r²SCAN predicts that BiAlTeO6 (P-31c) has an electrons per atom (filled shells, Bi 6s) of 1.9, a band centre from the valence band top (filled shells, Bi 6s) of -8.24 eV, an electrons per atom (filled shells, Bi 6p) of 1.2, a band centre from the valence band top (filled shells, Bi 6p) of -4.37 eV, an electrons per atom (filled shells, Al 3p) of 0.6 and a band centre from the valence band top (filled shells, Al 3p) of -4.48 eV.
r²SCAN gives Fe2P3S (Pm) an electrons per atom (filled shells, Fe 3d) of 7.0, a band centre from the Fermi level (filled shells, Fe 3d) of -2.07 eV, an electrons per atom (filled shells, P 3p) of 3.4, a band centre from the Fermi level (filled shells, P 3p) of -4.12 eV, an electrons per atom (filled shells, S 3p) of 4.3 and a band centre from the Fermi level (filled shells, S 3p) of -5.09 eV.
r²SCAN gives Y6ZnGe2S14 (P3) an electrons per atom (filled shells, S 3p) of 4.7 and a band centre from the valence band top (filled shells, S 3p) of -2.21 eV.
r²SCAN gives Al12La2Pd7 (P-6) an electrons per atom (filled shells, Al 3p) of 2.1 and a band centre from the Fermi level (filled shells, Al 3p) of -3.54 eV.
r²SCAN predicts that AgMgPtZn (F-43m) has an electrons per atom (filled shells, Pt 5d) of 9.4, a band centre from the Fermi level (filled shells, Pt 5d) of -3.22 eV, an electrons per atom (filled shells, Ag 4d) of 9.9, a band centre from the Fermi level (filled shells, Ag 4d) of -5.48 eV, an electrons per atom (filled shells, Zn 3d) of 10 and a band centre from the Fermi level (filled shells, Zn 3d) of -7.54 eV.
r²SCAN predicts that MgP2Sc2 (P4/mbm) has an electrons per atom (filled shells, Sc 3d) of 2.0, a band centre from the Fermi level (filled shells, Sc 3d) of -2.70 eV, an electrons per atom (filled shells, P 3p) of 4.2 and a band centre from the Fermi level (filled shells, P 3p) of -3.63 eV.
r²SCAN+U gives BiO6TiU (P-31c) an electrons per atom (filled shells, Bi 6s) of 1.9, a band centre from the valence band top (filled shells, Bi 6s) of -8.90 eV, an electrons per atom (filled shells, Bi 6p) of 1.2, a band centre from the valence band top (filled shells, Bi 6p) of -4.73 eV, an electrons per atom (filled shells, U 6d) of 1.5 and a band centre from the valence band top (filled shells, U 6d) of -4.33 eV.
r²SCAN+U+rVV10 gives Cl6Co2KTl (C2/c) an electrons per atom (filled shells, K 3p) of 6.0, a band centre from the valence band top (filled shells, K 3p) of -11.40 eV, an electrons per atom (filled shells, Tl 6s) of 2.0, a band centre from the valence band top (filled shells, Tl 6s) of -2.90 eV, an electrons per atom (filled shells, Tl 6p) of 0.7 and an electrons per atom (filled shells, Co 3d) of 7.2.
r²SCAN predicts that C2NOTi4 (P2/m) has an electrons per atom (filled shells, N 2p) of 4.2 and a band centre from the Fermi level (filled shells, N 2p) of -5.03 eV.
r²SCAN gives Y2MgSnO6 (R3) an electrons per atom (filled shells, O 2p) of 5.1 and a band centre from the valence band top (filled shells, O 2p) of -1.51 eV.
r²SCAN+U+rVV10 gives CsRbCo2Br8 (P-1) an electrons per atom (filled shells, Cs 5p) of 6.0, a band centre from the valence band top (filled shells, Cs 5p) of -6.48 eV, an electrons per atom (filled shells, Rb 4p) of 6.0, a band centre from the valence band top (filled shells, Rb 4p) of -9.23 eV, an electrons per atom (filled shells, Co 3d) of 7.1 and a band centre from the valence band top (filled shells, Co 3d) of -4.22 eV.
r²SCAN predicts that Ge2LaPdRh (P4/nmm) has an electrons per atom (filled shells, Pd 4d) of 9.2, a band centre from the Fermi level (filled shells, Pd 4d) of -3.39 eV, an electrons per atom (filled shells, Ge 4s) of 1.4, a band centre from the Fermi level (filled shells, Ge 4s) of -8.92 eV, an electrons per atom (filled shells, Ge 4p) of 2.7 and a band centre from the Fermi level (filled shells, Ge 4p) of -3.14 eV.
r²SCAN predicts that LaRuPd2Ga4 (R-3m) has an electrons per atom (filled shells, Pd 4d) of 9.2, a band centre from the Fermi level (filled shells, Pd 4d) of -3.74 eV, an electrons per atom (filled shells, Ga 4s) of 1.1, a band centre from the Fermi level (filled shells, Ga 4s) of -6.93 eV, an electrons per atom (filled shells, Ga 4p) of 2.0 and a band centre from the Fermi level (filled shells, Ga 4p) of -3.48 eV.
r²SCAN+U predicts that Cl9KW3 (P-31m) has an electrons per atom (filled shells, K 3p) of 6.0, a band centre from the valence band top (filled shells, K 3p) of -12.65 eV, an electrons per atom (filled shells, W 5d) of 4.5, a band centre from the valence band top (filled shells, W 5d) of -2.89 eV, an electrons per atom (filled shells, Cl 3p) of 5.4 and a band centre from the valence band top (filled shells, Cl 3p) of -2.97 eV.
r²SCAN+U gives Cl8Li2PbPu (P-1) an electrons per atom (filled shells, Cl 3p) of 5.4 and a band centre from the valence band top (filled shells, Cl 3p) of -1.79 eV.
r²SCAN predicts that CoCrRh2 (Pmmm) has an electrons per atom (filled shells, Cr 3d) of 4.9, a band centre from the Fermi level (filled shells, Cr 3d) of -2.12 eV, an electrons per atom (filled shells, Co 3d) of 7.6, a band centre from the Fermi level (filled shells, Co 3d) of -2.91 eV, an electrons per atom (filled shells, Rh 4d) of 8.3 and a band centre from the Fermi level (filled shells, Rh 4d) of -2.87 eV.